Simulation summary

1. gaseous Sc(OH)(OiPr)2, name: hydroxodiisopropoxoscandium: binary-encounter-Bethe (BEB) theory on G0W0 levels//ωB97X-D3(BJ) (remark: not checked against measurements) total ionisation cross section σ_ion for 70 eV electrons 27.2 Å², total ionisation cross section σ_ion for 100 eV electrons 26.9 Å², total ionisation cross section σ_ion for 200 eV electrons 21.8 Å², total ionisation cross section σ_ion for 500 eV electrons 13.0 Å², total ionisation cross section σ_ion for 1000 eV electrons 7.92 Å²